Formula & Symmetry & Functional & Fermi-level density of states [per eV per atom] \\
\hline
Ni₂Se₂BrCl & Pmm2 & r²SCAN+rVV10 & 0.35 \\